Within r²SCAN+rVV10, the (0001) surface of Tl6Se2S (P31m) is found to have a surface energy γ of 0.21 J/m².
the Mn₄Nb₃Si₄Zr (101̄) surface (Pm, No. 6) was studied in DFT (r2SCAN), where its surface energy γ equals 2.55 J/m².
Within DFT (r2SCAN), the (101) surface of V3CoNi2Si3 (P21/c) is found to have a surface energy γ of 2.51 J/m².
the CoFe₆Pt₂ (107) surface (I4/mmm, No. 139) was studied in DFT (r2SCAN), where its surface energy γ equals 2.13 J/m².
the AlGeLiSe₄ (110) surface (I4̄, No. 82) was studied in DFT (r2SCAN), where its surface energy γ equals 0.50 J/m².
Within DFT (r2SCAN), the AlC₄V₄ (100) surface (I4/m, No. 87) is found to have a surface energy γ of 1.94 J/m².
the O₂Ru (111) surface (Pbcn, No. 60) was studied in DFT (r2SCAN), where its surface energy γ equals 1.45 J/m².
Within DFT (r2SCAN), the AlPtSr (0001) surface (P6̄m2, No. 187) is found to have a surface energy γ of 0.87 J/m².
the B₃Fe₇ (213̄0) surface (P6₃mc, No. 186) was studied in DFT (r2SCAN), where its surface energy γ equals 2.67 J/m².
Within r²SCAN+rVV10, the Ba₂Sb (110) surface (I4/mmm, No. 139) is found to have a surface energy γ of 0.59 J/m².
the χ-Co₃W (101̄1) surface was studied in DFT (r2SCAN), where its surface energy γ equals 3.15 J/m².
the Si₃VW₄ (112) surface (I4/mcm, No. 140) was studied in DFT (r2SCAN), where its surface energy γ equals 2.60 J/m².
the Fe₅GdSc₄ (120) surface (P4/m, No. 83) was studied in DFT (r2SCAN), where its surface energy γ equals 1.27 J/m².
Within r²SCAN+D4, the (0001) surface of SbSe (P-3m1) is found to have a surface energy γ of 0.13 J/m².
the AlFe₁₆Si₇Ti₈ (100) surface (Fm3̄m, No. 225) (nonmagnetic calculation) was studied in DFT (r2SCAN), where its surface energy γ equals 3.49 J/m².
Within DFT (r2SCAN), the B₄Co₄MnW₃ (102) surface (Pm, No. 6) is found to have a surface energy γ of 3.41 J/m².
the AuBiCeO₆Sr (110) surface (Pm, No. 6) was studied in DFT (PBEsol), where its surface energy γ equals 0.54 J/m².
Within DFT (r2SCAN), the Ca₂O₆TcTi (110) surface (P2₁/c, No. 14) is found to have a surface energy γ of 1.42 J/m².
the LaO₃Y (011̄2) surface (R3̄, No. 148) was studied in DFT (r2SCAN), where its surface energy γ equals 0.94 J/m².
Within DFT (r2SCAN), the CoPd₅Si₂ (111) surface (Pmc2₁, No. 26) is found to have a surface energy γ of 1.59 J/m².
the Cu₂Mn₃ (103) surface (I4/mmm, No. 139) was studied in DFT (r2SCAN), where its surface energy γ equals 1.89 J/m².
Within r²SCAN+rVV10, the BaS₂Sn₂ (101̄2) surface (P3̄m1, No. 164) is found to have a surface energy γ of 0.53 J/m².
Within DFT (r2SCAN), the (112) surface of ScAsO4 (I41/a) is found to have a surface energy γ of 1.05 J/m².
Within DFT (r2SCAN), the CoFe₆PtRh (0001) surface (P3̄m1, No. 164) is found to have a surface energy γ of 2.21 J/m².
Within DFT (r2SCAN), the O₅V₂ (001) surface (P4/n, No. 85) is found to have a surface energy γ of 0.08 J/m².
Within DFT (r2SCAN), the Ba₂O₄Tc (001) surface (I4/mmm, No. 139) is found to have a surface energy γ of 0.49 J/m².
Within r²SCAN+U, the CrF₉Mo₂ (100) surface (Cmcm, No. 63) is found to have a surface energy γ of 0.79 J/m².
Within DFT (r2SCAN), the Au₃PdTi (112̄) surface (Cm, No. 8) is found to have a surface energy γ of 1.48 J/m².
the Au₂Hf₄PtSi (210) surface (Amm2, No. 38) was studied in DFT (r2SCAN), where its surface energy γ equals 1.55 J/m².
Within DFT (r2SCAN), the O₁₂Sr₃Tc₄ (101̄4) surface (R3̄m, No. 166) is found to have a surface energy γ of 1.18 J/m².
Within DFT (r2SCAN), the Fe₄GeO₈ (112̄0) surface (P6₃mc, No. 186) is found to have a surface energy γ of 1.12 J/m².
Within DFT (r2SCAN), the Be₄N₄Si (010) surface (Cm, No. 8) is found to have a surface energy γ of 2.16 J/m².